[PET-OMat-S (machine-learned potential)] SrRhCoSi2 in I-4m2: Voigt–Reuss–Hill shear modulus = 59.10 GPa, isotropic Young's modulus in the Voigt–Reuss–Hill (VRH) scheme = 140.9 GPa, c11 = 186.7 GPa, c12 = 61.41 GPa, c13 = 47.43 GPa, c33 = 75.17 GPa
[rev-vdW-DF2] PdSeO3 in P2_1/m: Voigt–Reuss–Hill shear modulus = 14.52 GPa, isotropic Young's modulus in the Voigt–Reuss–Hill (VRH) scheme = 37.32 GPa, Hill-averaged Poisson ratio = 0.285
[PET-OMAD-S (machine-learned potential)] IrRh2Zn in I-4m2: Voigt–Reuss–Hill shear modulus = 124.6 GPa, isotropic Young's modulus in the Voigt–Reuss–Hill (VRH) scheme = 318.5 GPa, c11 = 362.3 GPa, c12 = 184.8 GPa, c13 = 179.1 GPa, c33 = 344.0 GPa
[rVV10] MoReS4 in Pm: Voigt–Reuss–Hill shear modulus = 32.53 GPa, isotropic Young's modulus in the Voigt–Reuss–Hill (VRH) scheme = 81.61 GPa, Hill-averaged Poisson ratio = 0.254
[rVV10] ScTl5S4 in C2/m: Voigt–Reuss–Hill shear modulus = 13.98 GPa, isotropic Young's modulus in the Voigt–Reuss–Hill (VRH) scheme = 35.88 GPa, Hill-averaged Poisson ratio = 0.283
[PBEsol] Mg4HgSeTe4 in Imm2: Voigt–Reuss–Hill shear modulus = 12.26 GPa, isotropic Young's modulus in the Voigt–Reuss–Hill (VRH) scheme = 33.25 GPa, maximum zone-centre vibrational frequency of the computational cell = 281.2 cm-1, Hill-averaged Poisson ratio = 0.356, polycrystalline longitudinal sound velocity = 3.463 km s⁻¹, aggregate shear-wave velocity V_S = 1.636 km s⁻¹
[PET-MAD-S 1.6 (machine-learned potential)] LuAlC in P21/m: Voigt–Reuss–Hill shear modulus = 95.17 GPa, isotropic Young's modulus in the Voigt–Reuss–Hill (VRH) scheme = 217.7 GPa, Hill-averaged Poisson ratio = 0.144, polycrystalline longitudinal sound velocity = 5.415 km s⁻¹, aggregate shear-wave velocity V_S = 3.493 km s⁻¹, θ_D from the mean sound velocity = 461.0 K
[PET-OMAD-S (machine-learned potential)] InGaAl4Sb2As4 in Cm: Voigt–Reuss–Hill shear modulus = 30.86 GPa, isotropic Young's modulus in the Voigt–Reuss–Hill (VRH) scheme = 78.56 GPa, maximum zone-centre vibrational frequency of the computational cell = 351.7 cm-1, ΔE_mix vs. Cm InGaAl4Sb6 and Cm InGaAl4As6 = 19.85 meV/atom, Hill-averaged Poisson ratio = 0.273, Vickers hardness H_V from an empirical formula = 4.659 GPa
[PET-OMAD-S+D3(BJ) (machine-learned potential)] BaGaAlS4 in P4/nbm: Voigt–Reuss–Hill shear modulus = 19.28 GPa, isotropic Young's modulus in the Voigt–Reuss–Hill (VRH) scheme = 49.27 GPa, c11 = 64.53 GPa, c12 = 16.92 GPa, c13 = 19.30 GPa, c33 = 99.08 GPa
[HSE06+D3(BJ)] ScSbS3 in P2_1/m: Voigt–Reuss–Hill shear modulus = 22.61 GPa, isotropic Young's modulus in the Voigt–Reuss–Hill (VRH) scheme = 57.96 GPa, Hill-averaged Poisson ratio = 0.282
[Stillinger-Weber (force field)] Cd3Zn2SeTe4 in R3m: Voigt–Reuss–Hill shear modulus = 21.81 GPa, isotropic Young's modulus in the Voigt–Reuss–Hill (VRH) scheme = 56.97 GPa, c11 = 83.83 GPa, c12 = 35.43 GPa, c13 = 30.86 GPa, c33 = 78.90 GPa
[PET-OMat-S (machine-learned potential)] Bi3InTe6 in Cmc2_1: Voigt–Reuss–Hill shear modulus = 7.03 GPa, isotropic Young's modulus in the Voigt–Reuss–Hill (VRH) scheme = 19.10 GPa, Hill-averaged Poisson ratio = 0.359, polycrystalline longitudinal sound velocity = 2.172 km s⁻¹, aggregate shear-wave velocity V_S = 1.019 km s⁻¹, θ_D from the mean sound velocity = 102.5 K
[PET-OMat-S (machine-learned potential)] ZrTiMo2C4 in C2/m: Voigt–Reuss–Hill shear modulus = 176.6 GPa, isotropic Young's modulus in the Voigt–Reuss–Hill (VRH) scheme = 435.4 GPa, Hill-averaged Poisson ratio = 0.233, polycrystalline longitudinal sound velocity = 8.400 km s⁻¹, aggregate shear-wave velocity V_S = 4.955 km s⁻¹, θ_D from the mean sound velocity = 736.3 K
[PET-OMAD-S (machine-learned potential)] Rb2PdSSe in Imm2: Voigt–Reuss–Hill shear modulus = 15.76 GPa, isotropic Young's modulus in the Voigt–Reuss–Hill (VRH) scheme = 40.46 GPa, Hill-averaged Poisson ratio = 0.284, polycrystalline longitudinal sound velocity = 3.312 km s⁻¹, aggregate shear-wave velocity V_S = 1.820 km s⁻¹, θ_D from the mean sound velocity = 201.1 K
[PET-OMAD-S (machine-learned potential)] KLiTlSb in R3m: Voigt–Reuss–Hill shear modulus = 10.34 GPa, isotropic Young's modulus in the Voigt–Reuss–Hill (VRH) scheme = 26.20 GPa, c11 = 40.50 GPa, c12 = 14.36 GPa, c13 = 9.20 GPa, c33 = 27.29 GPa
[EAM (force field)] Ti5TaCo4 in P4/mmm: Voigt–Reuss–Hill shear modulus = 33.70 GPa, isotropic Young's modulus in the Voigt–Reuss–Hill (VRH) scheme = 92.85 GPa, c11 = 130.6 GPa, c12 = 119.7 GPa, c13 = 125.6 GPa, c33 = 148.6 GPa
[PET-OMat-S (machine-learned potential)] CaFeGe2O6 in C2/c: Voigt–Reuss–Hill shear modulus = 39.57 GPa, isotropic Young's modulus in the Voigt–Reuss–Hill (VRH) scheme = 103.3 GPa, Hill-averaged Poisson ratio = 0.305, polycrystalline longitudinal sound velocity = 5.643 km s⁻¹, aggregate shear-wave velocity V_S = 2.990 km s⁻¹, θ_D from the mean sound velocity = 427.0 K
[PET-OMat-S (machine-learned potential)] CuFeCoSn2 in Pmma: Voigt–Reuss–Hill shear modulus = 58.66 GPa, isotropic Young's modulus in the Voigt–Reuss–Hill (VRH) scheme = 146.2 GPa, maximum zone-centre vibrational frequency of the computational cell = 276.8 cm-1, Hill-averaged Poisson ratio = 0.246, polycrystalline longitudinal sound velocity = 4.456 km s⁻¹, aggregate shear-wave velocity V_S = 2.585 km s⁻¹
[SevenNet-0 (machine-learned potential)] Hf3Ir3Co3Al2In in Imm2: Voigt–Reuss–Hill shear modulus = 22.88 GPa, isotropic Young's modulus in the Voigt–Reuss–Hill (VRH) scheme = 65.94 GPa, maximum zone-centre vibrational frequency of the computational cell = 248.8 cm-1, ΔE_mix vs. F-43m HfIrCoAl and F-43m HfIrCoIn = -3.346 meV/atom, Hill-averaged Poisson ratio = 0.441, polycrystalline longitudinal sound velocity = 4.071 km s⁻¹
[SevenNet-0 (machine-learned potential)] BaPdGa in P2_13: Voigt–Reuss–Hill shear modulus = 6.35 GPa, isotropic Young's modulus in the Voigt–Reuss–Hill (VRH) scheme = 18.18 GPa, c11 = 48.80 GPa, c12 = 42.55 GPa, c44 = 10.16 GPa, Hill-averaged Poisson ratio = 0.432
[MACE-MPA-0 (machine-learned potential)] PbTi2SnO6 in Amm2 (remark: doubtful: it relaxed to a cell whose proportions differ from the given one's by over 8%): Voigt–Reuss–Hill shear modulus = 39.01 GPa, isotropic Young's modulus in the Voigt–Reuss–Hill (VRH) scheme = 98.55 GPa, Hill-averaged Poisson ratio = 0.263, polycrystalline longitudinal sound velocity = 4.524 km s⁻¹, aggregate shear-wave velocity V_S = 2.565 km s⁻¹, θ_D from the mean sound velocity = 348.3 K
[PET-OMat-S (machine-learned potential)] Ti3Nb2Ru5 in P4/mmm: Voigt–Reuss–Hill shear modulus = 86.39 GPa, isotropic Young's modulus in the Voigt–Reuss–Hill (VRH) scheme = 228.5 GPa, c11 = 348.8 GPa, c12 = 127.7 GPa, c13 = 166.3 GPa, c33 = 315.2 GPa
[r2SCAN] Ba2AuSb in Fm-3m: Voigt–Reuss–Hill shear modulus = 18.25 GPa, isotropic Young's modulus in the Voigt–Reuss–Hill (VRH) scheme = 46.52 GPa, Hill-averaged Poisson ratio = 0.275, polycrystalline longitudinal sound velocity = 2.903 km s⁻¹, aggregate shear-wave velocity V_S = 1.617 km s⁻¹, θ_D from the mean sound velocity = 163.4 K
[PET-MAD-S 1.6 (machine-learned potential)] NbPd in P4/mmm: Voigt–Reuss–Hill shear modulus = 81.73 GPa, isotropic Young's modulus in the Voigt–Reuss–Hill (VRH) scheme = 214.2 GPa, c11 = 313.1 GPa, c12 = 89.25 GPa, c13 = 142.2 GPa, c33 = 327.9 GPa